First-principles data

Q: What does r²SCAN+rVV10 give for one NH$_3$ molecule on free-standing nanoporous graphene (one C6 ring removed, 6 pore-edge C atoms replaced by N) (dissociated and chemisorbed) (remark: one such state, which may not be the lowest)?
A: The distance of its centre of mass from the sheet's mid-plane is 0.75 Å, the lateral distance of its centre of mass from the defect's centre is 1.48 Å, the Bader charge of the molecule's atoms together is 0.72 e, the shortest distance from the molecule's N to the sheet's N is 1.42 Å, the shortest distance from the molecule's H to the sheet's N is 1.03 Å and the longest N-H distance between the molecule's formerly bonded atoms is 1.818 Å.

Q: What does r²SCAN+rVV10 give for one CO molecule on free-standing nanoporous monolayer h-BN (one six-atom ring removed, 6 rim atoms each terminated by one H) (in its physisorption well on the way in)?
A: The distance of its centre of mass from the sheet's mid-plane is 2.52 Å, the lateral distance of its centre of mass from the defect's centre is 0.54 Å, the angle between the line from the molecule's O to its C and the normal that points away from the sheet is 67 degrees, the Bader charge of the molecule is -0.01 e, the shortest distance from the molecule's C to the sheet's B is 3.44 Å and the shortest distance from the molecule's O to the sheet's H is 2.95 Å.